Task: estimate the HSE06 result for a N-on-Si antisite defect (NSi) in beta-Si3N4 (charge +2, spin 1/2, about Cs symmetry, nucleus: Si with 4 N at 1.72 to 1.73 Å, 1.72 Å from the atom with the most spin, the lower in isotropic coupling's size of 2 such) (remark: the isotropic part lacks core polarization).
Answer: ²⁹Si HFC A_xx (principal value of smallest magnitude) 29.2 MHz, intermediate-magnitude principal value of the ²⁹Si hyperfine tensor 30.4 MHz and silicon-29 hyperfine interaction along the principal axis of strongest coupling 31.9 MHz